Simulation summary

| compound | space group | system | theory | result |
|---|---|---|---|---|
| Ga2Se5 | No. 12 | interstitial Ag | the study of a defect (r2SCAN+rVV10, against HSE06's band edges) | defect's formation energy in mid-gap, under the growth that favours it 0.69 eV; interstitial's formation energy in mid-gap, from its element 0.36 eV |
| Sr2HoIrO6 | No. 12 | - | r2SCAN | energy to give off O2 3.48 eV per molecule; mass that the first step gives off as O2 4.5 % |